Relaxed structures from a DFT study of the gas-phase ligand exchange Nb(CH3)3Cl2 + Zn(C2H5)2 → Nb(C2H5)(CH3)2Cl2 + Zn(C2H5)(CH3)

They can include metastable forms and fragments. Learned potentials proposed many of the starting structures.

A free molecule (4 C, 2 Cl, 11 H and 1 Nb atoms, singlet), relaxed in ωB97X-D3(BJ):
18
pbc="F F F"
Nb -0.534 0.122 0.038
C 0.901 -0.727 -1.288
H 0.935 -0.142 -2.22
H 0.62 -1.763 -1.533
C 2.225 -0.659 -0.522
H 2.476 0.375 -0.231
H 3.063 -1.03 -1.135
H 2.197 -1.273 0.393
C 0.061 0.796 1.972
H 0.578 1.765 1.929
H -0.864 0.906 2.567
H 0.705 0.05 2.464
C -2.576 0.312 -0.527
H -2.94 1.33 -0.315
H -3.215 -0.427 -0.023
H -2.621 0.146 -1.619
Cl -0.099 2.211 -0.881
Cl -0.912 -1.99 0.928

The products' complex (7 C, 2 Cl, 19 H, 1 Nb and 1 Zn atoms, singlet), relaxed in ωB97X-D3(BJ):
30
pbc="F F F"
Nb 0.176 0.274 1.52
C 1.056 -0.136 3.424
H 0.263 -0.564 4.061
H 1.859 -0.881 3.318
H 1.449 0.776 3.895
C -1.953 0.352 1.442
H -2.308 1.332 1.091
H -2.374 -0.451 0.818
H -2.302 0.201 2.48
C -1.297 2.306 -1.695
H -1.029 2.653 -0.685
H -2.261 2.775 -1.959
H -0.538 2.702 -2.391
Cl 0.286 2.548 1.957
Cl 0.111 -2.019 1.174
Zn -1.416 0.369 -1.838
C -1.589 -1.559 -2.096
H -2.4 -1.715 -2.831
H -1.949 -2.019 -1.159
C -0.32 -2.284 -2.57
H -0.498 -3.359 -2.75
H 0.488 -2.221 -1.822
H 0.073 -1.862 -3.511
C 1.435 0.496 -0.182
H 1.192 -0.255 -0.952
H 1.299 1.5 -0.613
C 2.853 0.297 0.364
H 3.004 -0.728 0.74
H 3.611 0.474 -0.417
H 3.076 0.999 1.186
